Simulation summary

## lead dichloride (Fm3̄m), ε = +3% along [110], all other strain components zero
MACE-MPA-0 (machine-learned potential) results
energy difference ΔE with respect to the unstrained lattice: 4.041 meV/atom
uniaxial stress σ (positive in tension): 1.416 GPa

## Ag2 Li7 N3 (R3̄m), strained +3.6% in shear between [11̄00] and [0001]
DFT (PBE) results
computed direct gap Eg,dir: 1.187 eV